Compound	Space group	Case	Theory	Remark	Result
CmIrO4	P2_1/c	-	r²SCAN	-	field gradient Vzz (Ir) 7.39 ×10²¹ V/m²; field gradient's asymmetry (Ir) 0.99; quadrupole coupling size (Ir) 146 MHz; highest NQR line (Ir) 83.9 MHz
cadmium oxyorthosilicate (Cd3SiO5)	P4/nmm	oxygen-site chlorine (ClO), Wyckoff 2c, x = 0.25, y = 0.25, z = 0.89, in the chemical potential limit that most favors the defect	r²SCAN with HSE06 band edges	further charges may be stable; Its formation energy is below zero at every Fermi level, so either the crystal takes up this defect in bulk, or a competing phase that would limit it isn't listed	formation energy with Fermi level at valence band top (charge 0) -0.12 eV
SrAgScTe3	P2_1/m	-	HSE06 with spin–orbit coupling	-	undoped Seebeck coefficient (600 K) -21 μV/K
CaYIrO6	P-31c	-	r²SCAN	-	Curie temperature 125 K; spin wave stiffness 119 meV Å²; exchange stiffness 0.77 pJ/m
Pm-3m LaCd(111) on Cmc21 Si2N2O(100)	-	-	r²SCAN+rVV10	-	interface dipole -1.81 eV
Fe4NiPd3	C2/m	-	r²SCAN with spin–orbit coupling	-	orbital moments (spins along [0 0 1], Ni) 0.070 μB
B1 magnesia	-	magnesium-site lithium (LiMg)	DD-RSH-CAM	further charges may be stable	transition level above valence band (+1/0) 1.49 eV; transition level below conduction band (+1/0) 7.07 eV
iron orthotantalate (FeTaO4)	P2/c	-	r²SCAN with spin–orbit coupling	-	magnetic anisotropy constant 0.21 MJ/m³; magnetic anisotropy energy 0.085 meV per magnetic atom